| crystal | space group | method | result |
|---|---|---|---|
| tetragonal BaCo4Sb2O12 | I4/m | r2SCAN+U shifted to the HSE06 gap | ordinary refractive index at 589 nm 2.18; c-axis refractive index at 589 nm 2.29 |
| rhombohedral Ca3MnNb3N8 | R-3m | HSE | theoretical band-gap energy 0.0 eV |